- fcc gold, (111)-oriented surface, 21.6 Å thick film: LDA (VWN) mean density of states in a window of roughly ±0.2 eV centred on E_F 0.312 states/eV per atom
- Ni2Fe3 (space group #166), (0001)-oriented surface, 12.1 Å thick film: vdW-DF2 mean density of states in a window of roughly ±0.2 eV centred on E_F 1.177 states/eV per atom, spin polarization near E_F -76.31 %, largest on-site spin moment 3.080 Bohr magnetons